DFT results

Compound, Symmetry, System, Theory, Result
Ni3Ti-type TiPt3, -, "scandium substitutional on platinum (site 1 of 2), substituted fraction x = 1/24", DFT (r2SCAN), DOS near E_F (about ±0.4 eV) 0.541 states/eV per atom
ZrV2O7, Pa-3, "Lu substituting for Zr, 1 in 4", r2SCAN+rVV10, substitution energy E_sub 2.69 eV
Pd5Ag2, C2/c, "(110) surface, 9.0 Å film", DFT (PBEsol), γ_surf 1.71 J/m2
tetragonal Sc2IrRhPt2Zn2, P-4m2, -, PBEsol+DMFT, calculated band gap E_g 0.00 eV
monoclinic Ca2HfPbO6, P21/c, -, DFT (PBEsol), G_VRH 73.52 GPa; Young's modulus (Voigt–Reuss–Hill average) 188.8 GPa; Poisson's ratio from the Hill-averaged bulk and shear moduli 0.284; longitudinal sound velocity v_l (polycrystalline) 5.835 km s⁻¹; transverse acoustic velocity v_T in polycrystalline form 3.206 km s⁻¹
tetragonal Sr2YRh4Sb3, P-4m2, -, optB88-vdW, DOS near E_F (about ±0.4 eV) 0.675 states/eV per atom
Y3C2, -, "film with its surfaces parallel to the (11-20) planes, thickness of about 7 Å, with substitution of the outermost Y by Lu", DFT (r2SCAN), work function 2.71 eV
trigonal Pb3Se2Te, P-3m1, -, hybrid DFT (HSE06), a-axis lattice constant 4.444 Å; c 10.89 Å; density 8.091 g/cm^3; mean NN distance 3.120 Å; separation of the closest pair of atoms 3.096 Å